| Crystal | Symmetry | Case | measured | Functional | Remark | Result |
|---|---|---|---|---|---|---|
| Hf4N5 | I4/m | - | - | r2SCAN | - | mean atomic volume 13 Å3/atom |
| Co4GdB4 | P42/nmc | - | - | r2SCAN | - | density 8.29 g/cm^3; energy relative to the most stable decomposition products 22 meV/atom; cohesive energy per atom 5.69 eV per atom; D(EF) 0.29 per eV per atom |
| Sb4Te3Se3 | Cm | - | Sb2Se1.5Te1.5 (alloy): optical gap 0.09 eV (optical properties) | HSE06 | - | theoretical energy gap 0.2 eV |
| Sn3LiTe4 | I4/mmm | - | - | r²SCAN+rVV10 | - | density 6.12 g/cm^3; energy relative to the most stable decomposition products 13 meV/atom; cohesive energy per atom 3.18 eV per atom; D(EF) 0.49 per eV per atom |
| PtHf3N | Cmcm | neutral N-site vacancy, under nitrogen-rich conditions | - | r2SCAN | - | defect formation enthalpy ΔHf 4.5 eV |
| GaZr3C2 | P63/mmc | - | - | r2SCAN | - | ΔEf -0.9 eV per atom |
| Co3Mn5 | P4/mmm | - | - | r2SCAN | - | ΔEf -0.1 eV per atom |
| SrAg2 | Imma | - | - | r²SCAN+rVV10 | - | B0 50 GPa |
| CdAg2SiTe2Se2 | C2 | - | - | r²SCAN+rVV10 | - | density 5.73 g/cm^3; energy relative to the most stable decomposition products 60 meV/atom; cohesive energy per atom 3.15 eV per atom |
| ScBiO4 | I41md | - | - | r2SCAN | - | mean atomic volume 13 Å3/atom |
| BiIn8As7 | F-43m | - | - | r²SCAN+rVV10 | - | magnetic moment 0.0 μB/atom |
| Bi4Cu4W7O29(SO3) | P1 | - | - | r2SCAN | the magnetic order is undecided | magnetic moment 0.0 μB/atom |
| Ni7Cr3(10-1) | C2/m | - | - | r2SCAN | - | E_surf 2.6 J/m² |
| As2Se2S | Pnma | - | As2Se2S (amorphous): optical gap 1.94 eV | HSE06 | - | theoretical lowest direct bandgap 1.19 eV; theoretical electronic band gap Eg with SOC included 1.04 eV |
| FeSi-type GaPd(100) | - | - | - | RPBE | - | RPBE ΔE_ads(*C) 4.107 eV; E_ads of CH3 (RPBE) 1.06 eV; RPBE adsorption energy difference ΔE_C − ΔE_CH3 3.05 eV |
| Ta3ZrN6 | P21/m | - | - | PBEsol | - | ΔEf -1.3 eV per atom |